DFT results

DFT-r2SCAN predicts that cubic indium phosphide (InP) [F-43m] (under a constant hydrostatic tension of 2 GPa, in shear on (111) along [11-2], other stresses relaxed, stress and strain counted from the hydrostatic state) has a bond distance r_In–P (bond with the largest elongation, shear strain 17.5%) of 2.607 Å, a bond distance r_In–P (bond with the largest elongation, shear strain 21%) of 2.615 Å, a bond distance r_In–P (bond with the largest elongation, shear strain 24.5%) of 2.625 Å, a bond distance r_In–P (bond with the largest elongation, shear strain 28%) of 2.635 Å, a bond distance r_In–P (bond with the largest elongation, shear strain 31.5%) of 2.647 Å and a bond distance r_In–P (bond with the largest elongation, shear strain 35%) of 2.659 Å.